First-principles data

According to r2SCAN+rVV10, C13H11N (Pc) has a C 2p electron count per atom (filled states) of 2.9, an occupied C 2p band centre relative to the VBM of -4.88 eV, a H 1s electron count per atom (filled states) of 0.7, an occupied H 1s band centre relative to the VBM of -5.91 eV, a N 2p electron count per atom (filled states) of 3.6 and an occupied N 2p band centre relative to the VBM of -3.53 eV. At the r2SCAN level, cubic vanadium iron ruthenium germanide VFeRuGe (F-43m) shows a bulk modulus K of 212 GPa. At the r2SCAN level, rhombohedral sodium indium sulfide NaInS$_2$ (R-3m) shows a Pugh's ratio B/G of 1.61, a P-wave velocity V$_P$ of 4.93 km/s, a shear sound velocity of 2.87 km/s, a Debye velocity of 3.19 km/s, a T$_D$ of 344 K and a κ$_L$,min of 0.78 W/m-K. At the r2SCAN+rVV10 level, monoclinic intermetallic Rb$_4$AgAuBi$_2$ (C2/m) shows an electron effective mass m* of 0.24 m_e. According to r2SCAN, hexagonal chromium nitride CrN (P-6m2) has a N quadrupolar coupling magnitude of 0.084 MHz and a highest pure quadrupole resonance frequency of nitrogen of 0.082 MHz. At the r2SCAN level, tetragonal intermetallic BaAu$_3$Al$_4$ (P4/mmm) shows a plasma energy ħω_p of 5.63 eV, a root mean square (RMS) electron velocity on the Fermi surface of 8.09 ×10⁵ m/s, a resistivity–mean free path product (ρλ) of 13.3 ×10⁻¹⁶ Ω m², a smallest principal plasma frequency of 3.93 eV, a maximum plasma frequency of 6.31 eV and a product of bulk resistivity and mean free path (ρ$_{0λ}$) along the optimal axis of 10.6 ×10⁻¹⁶ Ω m². According to r2SCAN, monoclinic intermetallic LaAgAl (C2/m) has an interband contribution to ε$_2$ at 3 eV of 7.8 and an interband contribution to ε$_2$ at 5 eV of 6.7. At the r2SCAN+rVV10 level, C6H4S4 (P21/c) shows a nearest-neighbour C–H distance of 1.08 Å, a closest C–C contact distance of 1.34 Å and a nearest-neighbour C–S distance of 1.74 Å. At the HSE06 level, rhombohedral thallium strontium magnesium chloride Tl$_2$SrMgCl$_6$ (R-3) shows a calculated band gap of 5.3 eV. According to r2SCAN+rVV10, Rb5HfS4 (Pmmn) has a mean atoms-in-molecules (AIM) charge on Rb of 0.75 e, a mean atoms-in-molecules (AIM) charge on Hf of 2.10 e and a mean atoms-in-molecules (AIM) charge on S of -1.38 e. According to r2SCAN, rhombohedral silver manganese plutonium oxide Ag$_2$MnPuO$_6$ (R-3) has an E$_{hull}$ of 101 meV/atom, a cohesive energy of the solid of 4.57 eV per atom, a mass density of 8.56 g/cc and a formation energy per atom including spin-orbit coupling of -1.682 eV per atom. According to r2SCAN, orthorhombic intermetallic LaRh$_2$Al$_{10}$ (Cmcm) has a calculated band gap of 0.0 eV. At the r2SCAN+rVV10 shifted to the HSE06 gap level, monoclinic C$_8$H$_{10}$Cl$_2$MnN$_4$O$_2$ (C2/c) shows a static refractive index n(0) of 1.76, a high-frequency dielectric constant of 3.11, a n at 589 nm of 1.81, a long-wavelength refractive-index anisotropy of 0.139, a Δn(589 nm) of 0.148 and an Abbe number of 17. At the r2SCAN level, tetragonal intermetallic Ni$_9$IrPt$_2$ (P4/mmm) shows a magnetic polarization J of 0.76 T and a spin polarization of the density of states at the Fermi level of -71 %. According to r2SCAN, monoclinic lithium promethium samarium sulfide Li$_3$Pm$_2$SmS$_6$ (C2/m) has a nearest-neighbour Li–S distance of 2.76 Å, a nearest-neighbour Sm–S distance of 2.80 Å and a nearest-neighbour Pm–S distance of 2.81 Å. According to HSE06, orthorhombic calcium hafnium fluoride CaHf$_2$F$_{11}$ (Ibam) has a calculated band gap of 0.0 eV. At the r2SCAN+U+rVV10 level, tetragonal thallium cobalt chloride Tl$_3$CoCl$_5$ (I4/mcm) shows a m$_e$* in the ab plane of 4.6 m_e and a m$_e$*[001] of 5.9 m_e. At the r2SCAN level, cubic ordered Mg$_{0.75}$Zn$_{0.25}$O (Pm-3m) shows a mean atoms-in-molecules (AIM) charge on Mg of 1.75 e, a mean atoms-in-molecules (AIM) charge on Zn of 1.30 e and a mean atoms-in-molecules (AIM) charge on O of -1.64 e. According to r2SCAN+rVV10, triclinic RbBiGe$_2$Cl$_8$ (P-1) has an EFG V$_{zz}$ (Rb) of -5.29 ×10²¹ V/m², an electric field gradient asymmetry η at the rubidium nucleus of 0.38, a Rb quadrupolar coupling magnitude of 17.1 MHz, a highest pure quadrupole resonance frequency of rubidium of 8.74 MHz, an EFG V$_{zz}$ (Bi) of -17.8 ×10²¹ V/m² and an electric field gradient asymmetry η at the bismuth nucleus of 0.78. According to r2SCAN, Ca2Ni15Cu2 (R-3m) has a magnetic polarization J of 0.42 T and a spin polarization of the density of states at the Fermi level of -68 %. According to r2SCAN, tetragonal intermetallic VMn$_5$Ga$_2$ (I4/mmm) has a spectral extent of optical hyperbolicity of 0.00 eV and an average interband ε₂ between 800 and 2500 nm of 28. According to r2SCAN+rVV10, rhombohedral cesium thallium gallium bromide CsTlGa$_2$Br$_8$ (R-3) has an EFG V$_{zz}$ (Ga) of -0.77 ×10²¹ V/m², an electric field gradient asymmetry η at the gallium nucleus of 0.00, a Ga quadrupolar coupling magnitude of 3.19 MHz and a highest pure quadrupole resonance frequency of gallium of 1.60 MHz. At the r2SCAN level, tetragonal intermetallic Hf$_4$CuAu (P4/mmm) shows a dip position in the reflection spectrum of 650 nm and a R at the reflectance dip of 49 %. According to r2SCAN, hexagonal intermetallic Zr$_5$Zn$_4$ (P6$_3$/mcm) has a mean atoms-in-molecules (AIM) charge on Zr of 0.98 e and a mean atoms-in-molecules (AIM) charge on Zn of -1.23 e.